Simulation summary

We ran hybrid DFT (HSE06) on a complex of a Lu atom occupying a Hf lattice site and a Sn atom occupying a Hf lattice site in monoclinic HfO₂ (space group P2₁/c) and found that its metastable charge-state transition level (2-/-) referenced to the VBM is 5.01 eV, its metastable charge-state transition level (2-/-) under the CBM is 0.67 eV, its metastable charge-state transition level (3-/2-) referenced to the VBM is 4.48 eV and its metastable charge-state transition level (3-/2-) under the CBM is 1.21 eV.
We ran hybrid DFT (HSE06) on a complex of a C atom occupying an O lattice site and a Ti atom occupying a Zr lattice site in baddeleyite (ZrO₂) and found that its metastable charge-state transition level (2-/-) referenced to the VBM is 2.84 eV and its metastable charge-state transition level (2-/-) under the CBM is 2.37 eV.
When a complex of a Ca atom occupying an Al lattice site and an interstitial Cu atom in corundum (Al₂O₃) is calculated with DFT (r2SCAN) (remark: the host may rearrange around Ca_Al–Cu_i(-2)), the metastable charge-state transition level (2-/-) referenced to the VBM is 6.11 eV.